r2SCAN run on scandium ruthenium boride ScRu2B3 in Cmcm, #63 finished: states at the Fermi level per eV per atom of its element (Sc 3d) = 0.18, states at the Fermi level per eV per atom of its element (Ru 4d) = 0.47, states at the Fermi level per eV per atom of its element (B 2p) = 0.094
r2SCAN run on Al2GaHf3NiPt2 in Amm2, #38 finished: states at the Fermi level per eV per atom of its element (Hf 5d) = 0.27, states at the Fermi level per eV per atom of its element (Ni 3d) = 0.15, states at the Fermi level per eV per atom of its element (Pt 5d) = 0.12, states at the Fermi level per eV per atom of its element (Ga 4s) = 0.015, states at the Fermi level per eV per atom of its element (Ga 4p) = 0.11, states at the Fermi level per eV per atom of its element (Al 3p) = 0.097